Calculated properties

HSE06 run on Cu₂ZnSnTe₂Se₂ [C2] finished: computed band gap = 0.6 eV
r2SCAN run on Ni₇Si₁₆As [Fm3̄m] finished: modulus of rigidity (G) = 28 GPa, modulus of elasticity = 79 GPa